Compound, Symmetry, System, Theory, Remark, Result
hydrogen interstitial (H_i) in amorphous In2O3, -, "180-atom cell, configuration 6, Fermi energy at the conduction band edge, ½H2 reference", HSE06 hybrid DFT, a learned potential made the glass; not checked against measurements; includes a lasting rearrangement of the glass, formation energy of a hydroxyl with two nearby trapped electrons at the most stable site in charge state -1 0.55 eV
polar orthorhombic (Pca21) ZrO2 with Si on 6.25% of the cation sites, -, "clamped to the polar phase's (111) plane at +1% biaxial strain, in its own lowest orientation, one quasi-random Zr30Si2O64 cell", HSE06 on r2SCAN+rVV10 geometries, not checked against measurements; the polar phase is strongly distorted; the best-oriented polar phase is strongly distorted, "highest occupied state relative to that of the polar Pca2_1 film (anion alignment) 0.00 eV; conduction band edge relative to that of the polar Pca21 film, with levels aligned at the anions 0.00 eV"
K dissolved interstitially in low-k organosilicate glass (SiCOH) with two CH3 groups for every three Si, -, "charge state q = +1, arithmetic mean over cells", HSE06 on r2SCAN geometries, not checked against measurements; the glass is a bond-switching model, Em for migration 10 Å away from the lowest-energy site 0.86 eV
gas-phase dissociative ionization e⁻ + Bi(OtBu) → Bi⁺ + OtBu + 2 e⁻, -, -, r2SCAN-D4//ωB97X-D3(BJ), not checked against measurements; an atom's spin-orbit lowering may be too small, 0 K thermochemical threshold energy 9.71 eV
"intermediate 2 of the GeHF2-SiH3 + HF2⁻ reaction in water (Ge–Si scission, cluster model of SiGe)", -, "3 further explicit waters, etchant at 1 mol/L, associative path; at this point: adduct", ωB97M-V/SMD//B3LYP-D4, -, WBI of the Ge–Si bond to the leaving group 0.91; IAO charge on the central Ge atom 1.15 e; intrinsic atomic orbital (IAO) charge of the departing silicon 0.38 e
a-InGaO (In:Ga = 2:1), -, "O atom (bonded to 3 In; 2.71 Å from the defect) at interstitial H (charge -1; as H on metal; nearest metals In at 1.9 Å, In at 2.0 Å, In at 2.4 Å, Ga at 2.7 Å and Ga at 3.2 Å)", HSE06 on r2SCAN geometries, such values missed their lab check; a learned potential made the glass; usually not the lowest form at this charge, oxygen-17 quadrupolar coupling C_Q 2.26 MHz
perovskite-phase SrTiO3 with Ba occupying 4 of the Sr sites in 8 formula units, -, "one quasi-random cell, (001) film at 0% biaxial strain, space group Cc", DFT (PBEsol), not checked against measurements; for one orientation of the dopants, computed energy band gap 2.1 eV
Al(N(CH3)2)(acac) adsorbed on Al/Co-terminated CoAl(110), -, acac: acetylacetonate, rev-vdW-DF2, -, minimum adsorbate–surface Al–Co distance 2.30 Å; shortest Al-Al bond length at the adsorbate/surface interface 2.82 Å; minimum adsorbate–surface N–Al distance 2.09 Å; longest carbon-carbon bond length in the adsorbate 1.49 Å; Al–O bond distance in the adsorbate 1.84 Å; C–O bond distance in the adsorbate 1.30 Å
F on O's site in amorphous In-Ga-Zn oxide (In:Ga:Zn = 2:1:2), -, "at an O site originally bonded to Zn at 1.97 Å, In at 2.04 Å, In at 2.09 Å, Fermi level at the conduction band minimum, against ½F2 and ½O2", HISS, a learned potential made the glass; not checked against measurements; one site in one model, E_f (q = +1) -1.15 eV; E_f (q = -1) 1.38 eV
2L SnSe2 with parallel AbC BcA stacking, -, "bottom-up stacking notation, uppercase anions", optB86b-vdW, not checked against measurements; sensitive to the choice of valence shells, ΔE relative to AbC AbC stacking 35.02 meV per unit cell; d_int (distance between the layers' facing atomic planes) 3.124 Å
atomic N adlayer on Co/Si-terminated CoSi2(110), -, cell cross-section 1.21 nm^2, rev-vdW-DF2, not checked against measurements; the surface itself rearranges; lies above a mixture of thinner and denser layers in rev-vdW-DF2, "adlayer formation energy per adsorbate at 7.4/nm², with gas-phase N2 as the reference state -0.33 eV"
N adatom on Mo(110) precovered with 10.7 O atoms per nm², -, cell cross-section 1.12 nm^2, RPBE//rev-vdW-DF2, "the same calculation in rev-vdW-DF2 missed its lab check on clean surfaces; the layer rearranges into a higher form than its reference, and a lower one may exist; the layer has a lower arrangement that the search missed", formation energy referenced to gas-phase NH3 and H2 -0.15 eV; adsorption energy difference from the bare surface (positive if weaker) 0.43 eV
180° domain wall on the (10-10) plane in wurtzite Al0.500Ga0.500N, -, "IDB* (zigzag) domain wall, one random supercell of 216 sites, no configurational averaging", r2SCAN+rVV10, -, average aluminum bond length within a domain 1.892 Å; average gallium bond length within a domain 1.943 Å; average bond length of Al at the domain wall 1.886 Å; average bond length of Ga at the domain wall 1.937 Å
"clean Si(111)-2x2, adatom model", -, "reaction SiH2Cl2(g) → SiHCl2* + H* (dissociative adsorption; SiHCl2 goes to the Si adatom and H to the Si rest atom) at an adatom and the nearest rest atom (bare Si and bare Si), periodic surface cell, 1.54 nm²", r2SCAN+rVV10, this method missed its lab check on barriers, "energy barrier measured from the adsorbed state 0.65 eV; ETS relative to separated reactants 0.27 eV; Ea,rev 2.18 eV; effective energy barrier (largest climb from any state to any later state on the path) 0.65 eV"
gas-phase dissociative electron attachment e⁻ + pyrazole → C3H3N2 (SMILES C1=C[N]N=C1) + H⁻, -, -, B2GP-PLYP-D3(BJ)//ωB97X-D3(BJ), not checked against measurements, 0 K thermochemical threshold energy 4.15 eV
bare (001) surface of the monoclinic polymorph of WO3, -, "ordered monolayer of the phosphonic acid C12H11O3P (R-PO(OH)2 → RPO3H* + H*, R = biphenyl-4-yl, H* on a surface anion), grafting density 3.69 molecules/nm², 2 per simulation cell", rev-vdW-DF2, "this kind of calculation missed its lab check; protons moved, so the layer isn't quite the equation's product", "molecular layer thickness, taken as the vertical distance from the uncoated surface's top atom to the layer's top atom, H not counted 8.7 Å"
MoOCl4 adsorbed on Si-terminated tetragonal MoSi2(112) precovered with 7.3 H per nm², -, 1.24 nm² cell, r2SCAN+rVV10//rev-vdW-DF2, "the same calculation in rev-vdW-DF2 missed its lab check on clean surfaces; the layer rearranges into a higher form than its reference, and a lower one may exist", adsorption energy ΔE_ads (exothermic negative) -2.56 eV
otherwise H-terminated Si(001)-(2×1) with rebonded SB steps, -, "reaction SiH3CH3(g) → SiH2CH3* + H* (dissociative adsorption) at two neighbouring rebonded atoms at a step's foot (bare Ge and bare Ge), periodic surface cell, 4.73 nm²", r2SCAN+rVV10, -, "difference in zero-point energy between the transition state and the adsorbed state -0.04 eV; ZPE correction to the apparent activation barrier, measured from the separated reactants -0.03 eV; ZPE contribution to the adsorption energy of the precursor state before reaction 0.01 eV; ZPE correction to the reaction energy, separated reactants → product 0.03 eV"
NH2 adlayer on the Si-terminated TiSi(210) surface (b < c < a), -, cell cross-section 0.97 nm^2, rev-vdW-DF2, not checked against measurements, "E_f per adsorbate at 1.0 nm⁻² (average, referenced to NH3(g) and H2(g)) -0.73 eV; E_f per adsorbate at 4.1 nm⁻² (average, referenced to NH3(g) and H2(g)) -0.64 eV; E_f per adsorbate at 6.2 nm⁻² (average, referenced to NH3(g) and H2(g)) -0.52 eV; E_f per adsorbate at 8.2 nm⁻² (average, referenced to NH3(g) and H2(g)) -0.47 eV; E_f per adsorbate at 12.3 nm⁻² (average, referenced to NH3(g) and H2(g)) -0.24 eV; E_f per adsorbate at 13.3 nm⁻² (average, referenced to NH3(g) and H2(g)) -0.18 eV"
amorphous phase of In-Ga-Zn-O with 10:1:1 cation stoichiometry, -, "O atom (bonded to 3 In and 1 Ga at 1.84 to 2.32 Å) (the higher in coupling of 2 such), sample 1, generated by quenching, no defect introduced", r2SCAN meta-GGA, such values missed their lab check; a learned potential made the glass, oxygen-17 quadrupolar coupling C_Q -1.85 MHz; EFG asymmetry parameter η 0.56
Ti at the (11-22)[1-100] symmetric tilt grain boundary in hcp Ru, -, "substituting for Ru, 1.06 solute atoms per nm²", r2SCAN meta-GGA, -, "minimum Ti-Ru distance 2.64 Å; Bader charge on the titanium solute 1.46 e; GB expansion along the plane normal, referenced to the clean GB 0.01 Å"
asymmetric 38.8° grain boundary (-8 -11 10)/(16 -5 -2) (Σ95) in fcc Rh, -, -, LAK + Landauer transport, the same calculation in r2SCAN missed its lab check; a lower structure may exist, Sharvin-corrected specific resistance 0.438 fΩ m²; mean reflection coefficient for electrons arriving from the (-8 -11 10) grain 48.8 %; mean reflection coefficient for electrons arriving from the (16 -5 -2) grain 51.7 %; Landauer–Büttiker conductance per unit area 1.148 ×10¹⁵ S/m²
gaseous Fe(CO)4(OH2), -, name: aquatetracarbonyliron, ωB97M-V//ωB97X-D3(BJ), not checked against measurements; the double hybrid and the other functionals disagree, IE_v 7.43 eV; adiabatic ionisation energy 6.44 eV; vertical EA 0.45 eV; adiabatic EA (anion relaxes to weakly associated fragments) 1.88 eV
platinum bismuth iodide Pt5Bi8I3, #12, r2SCAN-optimized geometry with lattice parameters b < c < a, PBEsol + Boltzmann transport with a constant mean free path, "not checked against measurements; without dispersion, so weakly bound layers or chains may lie too far apart", "orbital magnetoresistance with the field perpendicular to the current (three-axis average, field × mean free path = 100 T nm) 2.3 %; orbital magnetoresistance with the field perpendicular to the current (three-axis average, field × mean free path = 1000 T nm) 74 %; longitudinal orbital MR (three-axis average, field × mean free path = 100 T nm) 1.3 %; longitudinal orbital MR (three-axis average, field × mean free path = 1000 T nm) 30 %"